Simulation summary

Q: What does r2SCAN+SOC give for YIr3B2 (P6/mmm, No. 191) (r2SCAN structure)?
A: The mean Fermi velocity vF is 5.55 ×10⁵ m/s.

Q: What does DFT (r2SCAN) give for LaOs2B2 (Fddd, No. 70) (r2SCAN structure, axes a < b < c)?
A: The mean Fermi velocity vF is 4.28 ×10⁵ m/s.

Q: What does DFT (r2SCAN) give for La2Al3Ge4 (Cmce, No. 64) (r2SCAN structure, axes a < c < b)?
A: The mean Fermi velocity vF is 6.17 ×10⁵ m/s.

Q: What does LAK give for KIn4 (I4/mmm, No. 139) (r2SCAN structure)?
A: The mean Fermi velocity vF is 10.4 ×10⁵ m/s.

Task: estimate the LAK result for La3Al11 (Immm, No. 71) (r2SCAN structure, axes a < b < c).
Answer: mean Fermi velocity vF 6.70 ×10⁵ m/s

Task: estimate the r2SCAN+SOC result for Li2BaSi (Pmmn, No. 59) (r2SCAN structure, axes a < c < b) (remark: its Fermi surface is small, so slight doping could change this greatly).
Answer: mean Fermi velocity vF 2.73 ×10⁵ m/s

Q: What does LAK give for C14 Laves phase CaCd2 (r2SCAN structure)?
A: The mean Fermi velocity vF is 6.99 ×10⁵ m/s.

Q: What does r2SCAN+SOC give for Lu5Au2Te2 (Cmce, No. 64) (r2SCAN structure, axes b < c < a) (remark: without dispersion, so weakly bound layers or chains may lie too far apart)?
A: The mean Fermi velocity vF is 1.37 ×10⁵ m/s.

Q: What does hybrid DFT (HSE06) give for SrNi2P4 (Fddd) (r2SCAN structure, axes a < b < c)?
A: The mean Fermi velocity vF is 5.17 ×10⁵ m/s.

Task: estimate the hybrid DFT (HSE06) result for CaIn (Pm-3m) (r2SCAN structure) (remark: the lattice has imaginary phonons at 295 K in one or more functionals).
Answer: mean Fermi velocity vF 11.6 ×10⁵ m/s

Q: What does r2SCAN+SOC give for NbGe2 (P6222) (r2SCAN structure)?
A: The mean Fermi velocity vF is 4.26 ×10⁵ m/s.

Task: estimate the r2SCAN+SOC result for Pd3As (I-4, No. 82) (r2SCAN structure).
Answer: mean Fermi velocity vF 3.46 ×10⁵ m/s

Q: What does DFT (PBEsol) give for LaCu2Si2 (I4/mmm, No. 139) (r2SCAN structure)?
A: The mean Fermi velocity vF is 7.48 ×10⁵ m/s.

Q: What does LAK give for KAu4In6 (P-6m2) (r2SCAN structure)?
A: The mean Fermi velocity vF is 9.51 ×10⁵ m/s.

Q: What does DFT (PBEsol) give for PuNi3-type YIr3 (r2SCAN structure)?
A: The mean Fermi velocity vF is 2.67 ×10⁵ m/s.

Q: What does hybrid DFT (HSE06) give for PdSn3 (Cmce, No. 64) (r2SCAN structure, axes b < c < a)?
A: The mean Fermi velocity vF is 8.27 ×10⁵ m/s.

Task: estimate the DFT (r2SCAN) result for Ni3N (P6322, No. 182) (r2SCAN structure).
Answer: mean Fermi velocity vF 2.75 ×10⁵ m/s

Task: estimate the DFT (PBEsol) result for RhHg2 (P4/mmm) (r2SCAN structure).
Answer: mean Fermi velocity vF 8.51 ×10⁵ m/s

Q: What does r2SCAN+SOC give for LaNi4Si (Cmmm) (r2SCAN structure, axes c < a < b)?
A: The mean Fermi velocity vF is 3.72 ×10⁵ m/s.

Q: What does DFT (PBEsol) give for ScCu4In (F-43m, No. 216) (r2SCAN structure)?
A: The mean Fermi velocity vF is 4.46 ×10⁵ m/s.

Task: estimate the DFT (r2SCAN) result for LaIrGe (I41md, No. 109) (r2SCAN structure).
Answer: mean Fermi velocity vF 3.92 ×10⁵ m/s

Q: What does hybrid DFT (HSE06) give for La7Rh3 (P63mc, No. 186) (r2SCAN structure)?
A: The mean Fermi velocity vF is 2.40 ×10⁵ m/s.

Task: estimate the hybrid DFT (HSE06) result for tetragonal Ni12P5 (r2SCAN structure).
Answer: mean Fermi velocity vF 4.25 ×10⁵ m/s

Task: estimate the DFT (r2SCAN) result for CsCl-type TiRe (r2SCAN structure).
Answer: mean Fermi velocity vF 7.72 ×10⁵ m/s